DFT-PBE gives Co8MoNbTa2 (space group P3m1) (+2.4% biaxial strain in the (0001) plane, other dimensions held) (remark: doubtful) a net magnetization of 0.54 Bohr magnetons per atom.
DFT-PBE gives KBa3Cr8As8 (space group P-1) a net magnetization of 0.00 Bohr magnetons per atom.